Computed values

GeSiN2O (space group P2_1), (001) facet, 19.2 Å film by HSE06@PBE => conduction band minimum below the vacuum level 3.20 eV
CdP2SnS6 (space group R-3), freestanding sheet, 3 layers by rev-vdW-DF2 => conduction band minimum below the vacuum level 4.27 eV
Pb2SnSe3 (space group I4/mmm), (100) facet, 4.3 Å film by LDA => conduction band minimum below the vacuum level 3.78 eV
SnZrF6 (space group P2/c), freestanding sheet, 1 layer by LDA => conduction band minimum below the vacuum level 2.23 eV
In2O3 (space group C2/c), (001) surface, 10.6 Å film by LDA => conduction band minimum below the vacuum level 5.33 eV; vs experiment: In2O3 (Ia-3): electron affinity = 4.5 eV
Ga2AlSb3 (space group P3m1), (11-20) facet, 4.4 Å film by PBEsol => conduction band minimum below the vacuum level 3.68 eV
ordered Cd0.5Zn0.5O (space group R3m), (11-20) facet, 6.9 Å film by PBEsol => conduction band minimum below the vacuum level 4.92 eV
SnSiS2Se2, sheet by PBEsol (remark: doubtful) => conduction band minimum below the vacuum level 5.86 eV
Sn4GeS3Te2 (space group R3m), (010) facet, 4.2 Å film by PBEsol => conduction band minimum below the vacuum level 3.70 eV
tetragonal scheelite BiVO4 (space group I41/a), (001) surface, 11.6 Å film by PBEsol => conduction band minimum below the vacuum level 5.09 eV
HfSSe (space group P3m1), freestanding sheet, 2 layers by PBE => conduction band minimum below the vacuum level 5.06 eV
Bi2S3, freestanding sheet by PBE => conduction band minimum below the vacuum level 5.36 eV
ordered AlP0.5As0.5 (space group R3m), (11-20) facet, 5.9 Å film by RPBE => conduction band minimum below the vacuum level 5.03 eV
InScO3 (space group R3c), (11-20) facet, 5.5 Å film by HSE06 => conduction band minimum below the vacuum level 4.17 eV
orthorhombic ZnGeN2 (space group Pna21), (100) surface, 8.3 Å film by PBE+D3(BJ) => conduction band minimum below the vacuum level 4.44 eV
α-SnS (space group Pnma), (010) facet, 4.0 Å film by PBE => conduction band minimum below the vacuum level 3.81 eV; vs experiment: SnS (Pnma): electron affinity = 3.65 eV (single crystal, 300 K, XPS and IPES)
ZnH2O2, V_O^× in a sheet, 35-atom cell by PBE (remark: doubtful) => conduction band minimum below the vacuum level 1.33 eV
diamond cubic Si (space group Fd-3m), (111) surface, 12.6 Å film, hydrogen-capped by HSE06@PBE => conduction band minimum below the vacuum level 3.50 eV
K4ZnP2 (space group R-3m), (11-20) surface, 8.5 Å film by PBE+D3 => conduction band minimum below the vacuum level 2.54 eV
Ga2AlP2Sb, film, in (11-20) orientation,, about 8 Å thick (on the ordered crystal's own axes) by PBEsol => conduction band minimum below the vacuum level 4.20 eV
zincblende CdS (space group F-43m), (110) facet, 8.4 Å film by PBE => conduction band minimum below the vacuum level 4.35 eV; vs experiment: CdS (P63mc): electron affinity = 4.5 eV (n-type)
In4NP2As (space group R3m), (11-20) facet, 8.1 Å film by RPBE => conduction band minimum below the vacuum level 4.10 eV
InAlPSb (space group R3m), (11-20) facet, 10.8 Å film by PBE+D3(BJ) => conduction band minimum below the vacuum level 4.14 eV
wurtzite MgTe, (10-10) facet, 16.0 Å film by PBE => conduction band minimum below the vacuum level 3.43 eV
B4 MgS, (10-10) facet, 3.5 Å film by LDA => conduction band minimum below the vacuum level 3.07 eV
InGaSbAs (space group P3m1), (11-20) facet, 6.4 Å film by LDA => conduction band minimum below the vacuum level 4.82 eV
BiInSe2Te (space group R3m), sheet, 1 layer by optB86b-vdW => conduction band minimum below the vacuum level 5.01 eV
ordered MgS0.5Se0.5 (space group P4/mmm), (110) facet, 13.3 Å film by HSE06@PBE => conduction band minimum below the vacuum level 2.78 eV
InGa2As3 (space group Cmc21), (010) surface, 3.5 Å film by PBE => conduction band minimum below the vacuum level 3.57 eV
polar orthorhombic ZrO2, (100) facet, 10.6 Å film by PBEsol => conduction band minimum below the vacuum level 3.45 eV; vs experiment: ZrO2 (phase not stated): electron affinity = 2.4 eV
ordered Ga0.5Al0.5P (space group R3m), (11-20) facet, 5.8 Å film by RPBE => conduction band minimum below the vacuum level 4.84 eV
Sn3Ge5S3Se5 (space group Pm), freestanding sheet, 1 layer by r2SCAN (remark: doubtful) => conduction band minimum below the vacuum level 3.82 eV